Calculated properties

NiAuSn4 (space group P4/mmm) by vdW-DF3-opt1 => DOS near EF (about ±0.4 eV) 0.473 states/eV per atom
Ir7Ru9 (space group P3m1) by LDA => DOS near EF (about ±0.4 eV) 0.925 states/eV per atom